First-principles data

Ti6N in P-31m, no. 162, interstitial B atom by r2SCAN meta-GGA → B binding energy (one added atom) 0.48 eV, relaxation volume of one B interstitial 9.1 Å^3, change in total magnetization of the cell upon insertion of one B atom 0.00 μ_B